First-principles data

[HSE06 hybrid DFT] Cd6HgTe7 (R3m, No. 160), neutral Te_Cd defect (site 5 of 6), relative to the pure elements, supercell of 42 atoms: E_form = 2.58 eV
[DFT (PBEsol)] Ca2AgGaN(001) surface (P21/m, No. 11), t_film = 7.4 Å: γ_surf = 0.59 J/m^2
[r2SCAN meta-GGA] CrPt6Au (P4/mmm, No. 123): a = 3.929 angstrom, c-axis length = 7.917 angstrom
[OFR2] MgYScAl (F-43m, No. 216): computed bandgap = 0.00 eV
[r2SCAN meta-GGA] Sc5CNCl7 (P-1), far pair: shortest N···N pair distance d_min = 4.808 angstrom
[r2SCAN meta-GGA] Zr4IrGa (P4/mcc, No. 124), neutral Zr_Ga defect, 24-site supercell: mean outward displacement of first-shell atoms from the defect site = 0.059 angstrom, maximum atomic displacement in the host lattice = 0.073 angstrom
[DFT-LDA] Sc6SeS5 (C2/m), P substituting for S (site 2 of 3), 1 in 20 (remark: doubtful: it includes the strain energy of another functional's geometry): ΔE_sub = 0.93 eV
[r2SCAN+SOC] Nb8Fe2PdSb4 (C2, No. 5), Ti_Nb defect, 1 out of 16 (remark: doubtful: it includes the strain energy of another functional's geometry): ΔE_sub = -0.46 eV
[DFT (PBEsol)] lutetium pyrogermanate (C2/m, No. 12): computed max. energy gap near EF = 3.758 eV, computed HOMO-LUMO energy gap ΔEHL = 3.758 eV
[WC] Sc4HfN5 (Immm, No. 71), B_N defect (site 3 of 3), B doping level: 20%: N(E) within ~0.4 eV of EF = 0.301 states/eV per atom
[r2SCAN meta-GGA] KYO2(11-20) surface (P63/mmc, No. 194), t_film = 5.1 Å: CBM depth below vacuum = 1.03 eV
[PET-OMat-S (machine-learned potential)] PuSbTe (P4/nmm, No. 129): average volume per atom = 28.4 Å3/atom
[PET-OMAD-S (machine-learned potential)] SnGeBi2Se5(010) surface (Cm, No. 8), t_film = 11.6 Å: γ_surf = 0.16 J/m^2
[DFT (PBEsol)] Na2SrO2 (P-3m1, No. 164), neutral Vac_Sr defect, relative to the pure elements, supercell of 45 atoms: E_form = 7.61 eV
[HSE06 hybrid DFT] In5Te6 (C2/m), neutral Te vacancy (site 1 of 2), 33-atom cell: N(E) within ~0.4 eV of EF = 0.300 states/eV per atom
[vdW-DF3-opt1] BaIr2 (P4332, No. 212), Cu_Ir defect, 1 out of 16 (remark: doubtful: it includes the strain energy of another functional's geometry): ΔE_sub = 1.06 eV
[HSE06 hybrid DFT] Sc2GaAl2N5 (R-3m), In substituting for Ga, 1 in 4: ΔE_sub = 1.54 eV
[SevenNet-0 (machine-learned potential)] TaNb2O6 (P42/mnm, No. 136): average volume per atom = 12.3 Å3/atom
[r2SCAN+SOC] BaCuZn2(11-20) surface (R-3m, No. 166), t_film = 8.5 Å (remark: doubtful: it includes the strain energy of another functional's geometry): γ_surf = 0.76 J/m^2
[r2SCAN+D3(BJ)-ATM] SrIn2P2(11-20) surface (R-3m, No. 166), t_film = 6.1 Å: γ_surf = 0.96 J/m^2
[HSE06 hybrid DFT] Sn3Si8C3 (Cm, No. 8), neutral Vac_Si defect (site 3 of 8), relative to the pure elements, supercell of 42 atoms (remark: doubtful: it includes the strain energy of another functional's geometry): E_form = 0.66 eV
[HSE06 hybrid DFT] Au2Al(010) surface (Cmc21, No. 36), t_film = 8.9 Å (remark: doubtful: it includes the strain energy of another functional's geometry): γ_surf = 1.17 J/m^2
[HSE06 hybrid DFT] cobalt phosphosulfide(100) surface (P21/c, No. 14), t_film = 10.7 Å: computed Eg^dir = 1.682 eV
[r2SCAN meta-GGA] Cu3O2F2 (P21/c, No. 14): largest atomic spin magnetic moment = 0.702 μB
[r2SCAN meta-GGA] Hf2NiC (Cmcm), (110) surface, 9.8 Å film: γ_surf = 2.70 J/m^2
[WC] chalcopyrite MgSiP2 (I-42d), Ru substituting for Mg, 1 in 10: total magnetic moment per cell = 2 μB, largest atomic spin magnetic moment = 0.994 μB
[TM] HfNbTi2O8 (Immm, No. 71), neutral Hf_Ti defect, relative to the pure elements, supercell of 36 atoms (remark: doubtful: it includes the strain energy of another functional's geometry): E_form = -1.19 eV
[HSE06 hybrid DFT] CaV2Ga4 (I4/mmm), (101) surface, 4.0 Å film: N(E) within ~0.2 eV of EF = 0.619 states/eV per atom
[HSE06 hybrid DFT] AuPd2InSn2(11-20) surface (P-3m1, No. 164), t_film = 6.8 Å: work function φ = 4.43 eV
[rev-vdW-DF2] ordered Hf0.75Ti0.25Te2 (R-3m, No. 166), 2D sheet, 2L: work function φ = 5.02 eV
[vdW-DF2] Nb6RhAu (Pm-3, No. 200), Pt_Au defect, 1 out of 4 (remark: doubtful: it includes the strain energy of another functional's geometry): ΔE_sub = -1.30 eV
[r2SCAN meta-GGA] Si3CGe2(11-20) surface (P3m1, No. 156), t_film = 3.6 Å: ionization potential = 5.15 eV